First-principles data

Formula, Symmetry, Functional, Result, lab value
In₂GaNAs₂, Imm2, SevenNet-0 (machine-learned potential), Hill shear modulus 17.17 GPa; Young's modulus E in the Hill approximation 46.40 GPa, -
2H-GaAs, -, SCAN, Hill shear modulus 46.61 GPa; Young's modulus E in the Hill approximation 115.9 GPa; c11 143.3 GPa; c12 48.66 GPa; c13 31.59 GPa, "GaAs (F-43m): shear modulus = 46.6 GPa, Young's modulus = 123 GPa"